Computed values

## tetragonal Rh₄FeGe₂ in I4/mmm
r2SCAN results
remark: the magnetic order is undecided
net magnetization: 0.59 μB/atom